At the r²SCAN+rVV10 with HSE06 band edges level, I substituting for S in 2H-tungsten disulfide (with the pure elements as reservoirs) (remark: not converged with the cell's size; not checked against measurements) shows a defect formation energy E^f for a mid-gap Fermi level of 2.73 eV and a stable charge state q at midgap E$_{F}$ of 1 e.